Computed values

At the MACE-MPA-0 (machine-learned potential) level, the Mn_Si defect in orthorhombic Ru2Si (#62) (1 in every 8 substituted) shows a substitution energy E_sub of 1.31 eV.